Computed values

Within PBE, Ag5 Cd1 Mg4(110) surface (P4/mmm, no. 123) (t_film = 9.5 Å) is found to have a mean NN distance of 2.860 angstrom, a slab thickness between the outermost nuclei of 7.488 angstrom and a closest atom–atom distance of 2.826 angstrom.
MgAgAs-type LuAuSn(110) surface (t_film = 4.7 Å) was studied in PBE, where its mean NN distance equals 2.793 angstrom, its slab thickness between the outermost nuclei equals 2.609 angstrom and its closest atom–atom distance equals 2.730 angstrom.
Co1 Mo2 S4(100) surface (C2/m, no. 12) (t_film = 16.6 Å) was studied in PBEsol, where its mean NN distance equals 2.269 angstrom, its slab thickness between the outermost nuclei equals 15.65 angstrom and its closest atom–atom distance equals 2.185 angstrom.
Within PBE, Si2 Ta1 Ti1(100) surface (Cmmm, no. 65) (t_film = 10.7 Å) is found to have a mean NN distance of 2.580 angstrom, a slab thickness between the outermost nuclei of 9.049 angstrom and a closest atom–atom distance of 2.534 angstrom.
Within PBE, a (0001) slab of K (thickness ~8 Å, Rb replacing the outermost K atoms) is found to have a mean NN distance of 4.675 angstrom and a thickness between the outermost atoms of 4.306 angstrom.
C1 Mo2 N1 Ti2(100) surface (Imm2, no. 44) (t_film = 4.2 Å) was studied in PBEsol, where its mean NN distance equals 2.027 angstrom, its slab thickness between the outermost nuclei equals 2.573 angstrom and its closest atom–atom distance equals 1.964 angstrom.
An isolated sheet of 1T-TiSe2 (P-3m1, no. 164) (3 ML) was studied in PBE+D3(BJ), where its mean NN distance equals 2.542 angstrom, its thickness between the outermost atoms equals 14.97 angstrom and its mean layer spacing equals 5.920 angstrom.
A (001) slab of galena (PbS) (Fm-3m, no. 225) (t_film = 15.1 Å) was studied in PBE, where its mean NN distance equals 2.860 angstrom, its slab thickness between the outermost nuclei equals 11.81 angstrom and its closest atom–atom distance equals 2.815 angstrom.
The (10-10) surface of Hf2CN (P-3m1) (10.9 Å film) was studied in LDA, where its mean NN distance equals 2.212 angstrom, its slab thickness between the outermost nuclei equals 9.548 angstrom and its closest atom–atom distance equals 2.154 angstrom.
Within PBE, Se2 Sn1 Sr1(11-20) surface (R-3m, no. 166) (t_film = 8.8 Å) is found to have a mean NN distance of 2.847 angstrom, a slab thickness between the outermost nuclei of 6.630 angstrom and a closest atom–atom distance of 2.780 angstrom.
The (311) surface of Cu (Fm-3m) (12.8 Å film) was studied in LDA, where its mean NN distance equals 2.445 angstrom, its slab thickness between the outermost nuclei equals 11.51 angstrom and its closest atom–atom distance equals 2.413 angstrom.
Within PBE, the (010) surface of CoCuGaAs (Pmn21) (17.3 Å film) is found to have a mean NN distance of 2.382 angstrom, a slab thickness between the outermost nuclei of 16.77 angstrom and a closest atom–atom distance of 2.268 angstrom.
Within PBE, Hf1 N2 Ti1(10-10) surface (P-3m1, no. 164) (t_film = 8.0 Å) is found to have a mean NN distance of 2.145 angstrom, a slab thickness between the outermost nuclei of 6.556 angstrom and a closest atom–atom distance of 2.078 angstrom.
Pb6 S5 Se1(110) surface (P2/m, no. 10) (t_film = 11.1 Å) was studied in PBE, where its mean NN distance equals 2.785 angstrom, its slab thickness between the outermost nuclei equals 9.649 angstrom and its closest atom–atom distance equals 2.672 angstrom.
The (0001) surface of Pd3Zn (P63/mmc) (9.0 Å film) was studied in PBE, where its mean NN distance equals 2.720 angstrom, its slab thickness between the outermost nuclei equals 6.760 angstrom and its closest atom–atom distance equals 2.707 angstrom.
Within PBEsol, As4 Ga5 P1(11-20) surface (R3m, no. 160) (t_film = 7.9 Å) is found to have a mean NN distance of 2.405 angstrom, a slab thickness between the outermost nuclei of 6.575 angstrom and a closest atom–atom distance of 2.323 angstrom.
A (10-10) slab of Re1 Si1 Ti1 (thickness t ≈ 8 Å (ordered-cell indices), W substitution at the outermost Re sites) was studied in PBEsol, where its mean NN distance equals 2.487 angstrom, its thickness between the outermost atoms equals 6.214 angstrom and its first-neighbor distance from a substitutional site to the film's host atoms equals 2.457 angstrom.
Within PBE+D3(BJ), a sheet of vulcanite (CuTe) (Pmmn) (3 layers) is found to have a mean NN distance of 2.595 angstrom, a thickness between the outermost atoms of 17.64 angstrom and a mean layer spacing of 6.848 angstrom.
Within r²SCAN, In(001) surface (I-43d, no. 220) (t_film = 3.9 Å) is found to have a mean NN distance of 3.001 angstrom, a slab thickness between the outermost nuclei of 2.740 angstrom and a closest atom–atom distance of 2.932 angstrom.
The (110) surface of zinc-blende GaP (F-43m) (15.4 Å film) was studied in PBEsol, where its mean NN distance equals 2.340 angstrom, its slab thickness between the outermost nuclei equals 13.88 angstrom and its closest atom–atom distance equals 2.319 angstrom.
Si4 Ti1 Zr1(010) surface (P21/m, no. 11) (t_film = 5.4 Å) was studied in PBE, where its mean NN distance equals 2.508 angstrom, its slab thickness between the outermost nuclei equals 3.805 angstrom and its closest atom–atom distance equals 2.373 angstrom.
Within PBEsol, an isolated sheet of S2 Se2 Sn1 V1 is found to have a mean NN distance of 2.430 angstrom, a thickness between the outermost atoms of 3.119 angstrom, a lattice parameter along the a axis of 3.407 angstrom, a b lattice parameter of 6.394 angstrom, a Se–neighbour distance averaged over the 3 closest atoms of 2.576 angstrom and a S–neighbour distance averaged over the 3 closest atoms of 2.489 angstrom.
Within r²SCAN, Se1 Zn1(110) surface (t_film = 10.0 Å) is found to have a mean NN distance of 2.412 angstrom, a slab thickness between the outermost nuclei of 8.325 angstrom and a closest atom–atom distance of 2.380 angstrom.
Ge1 Pt2 Si1(010) surface (P21/m, no. 11) (t_film = 7.3 Å) was studied in PBE, where its mean NN distance equals 2.414 angstrom, its slab thickness between the outermost nuclei equals 5.955 angstrom and its closest atom–atom distance equals 2.367 angstrom.